DFT results

formula; symmetry; theory; total energy with respect to the Pc structure [meV/atom]
M-type lutetium tantalate; C2/c; MACE-MPA-0 (machine-learned potential); -10.26